First-principles data

| Compound | Symmetry | System | Functional | Near-Fermi-level density of states (DOS, window half-width ≈ 0.4 eV) [states/eV per atom] |
|---|---|---|---|---|
| Ir3Pt | P4/mmm | - | rev-vdW-DF2 | 1.059 |
| Sr2IrPt3Ge4 | P-4m2 | neutral native germanium interstitial (Ge_{i}), supercell of 30 atoms | optPBE-vdW | 0.436 |